First-principles data

compound  system  functional  remark  ΔBE(Ru 3d5/2) vs. the substrate peak [eV]
clean RuAl(110)  surface Ru atom (bonded to 6 Al and 4 Ru, and to Br of the adsorbate; 0.1 Å above the adsorbate-free surface's top heavy atom; one of 4 alike) beside reacted Br2 (split into 2 × Br (on Ru)), coverage 1.00 × 10¹⁴ cm⁻²  PBEsol ΔSCF on r2SCAN+rVV10 geometries  its lab check passed, but had no case like this; other products may be lower  0.08